Simulation summary

Crystal & Symmetry & Theory & Result \\
\hline
RbAcTiO4 & P21/m & r2SCAN shifted to the HSE06 gap & refractive index in the long-wavelength limit 1.72; electronic dielectric constant 2.95; refractive index at 589 nm 1.75; birefringence in the long-wavelength limit 0.082; Δn(589 nm) 0.089; V$_{d}$ 37 \\
BaAc2H8 & Immm & r2SCAN shifted to the HSE06 gap & refractive index in the long-wavelength limit 2.24; electronic dielectric constant 5.00; refractive index at 589 nm 2.36; birefringence in the long-wavelength limit 0.030; Δn(589 nm) 0.045; photon energy at which the direct absorption coefficient reaches 1 μm⁻¹ 3.61 eV \\
C20H26N4O6 & P-1 & r2SCAN+rVV10 shifted to the HSE06 gap & refractive index in the long-wavelength limit 1.69; electronic dielectric constant 2.84; refractive index at 589 nm 1.72; birefringence in the long-wavelength limit 0.217; Δn(589 nm) 0.237; V$_{d}$ 31 \\
BaPdO$_{2}$ & Cmcm, orthorhombic & r2SCAN shifted to the HSE06 gap & refractive index in the long-wavelength limit 2.18; electronic dielectric constant 4.77; refractive index at 589 nm 2.29; birefringence in the long-wavelength limit 0.277; Δn(589 nm) 0.375; photon energy at which the direct absorption coefficient reaches 1 μm⁻¹ 2.73 eV \\